First-principles data

Formula; Symmetry; Method; Density [g/cm³]; Energy above competing phases [meV/atom]; Cohesive energy [eV/atom]
SSe₂Ti; P2₁/m; r2SCAN+rVV10; 4.80; 36; 4.37
CsSe₅Ta; P2₁; r2SCAN+rVV10; 5.34; 102; 3.97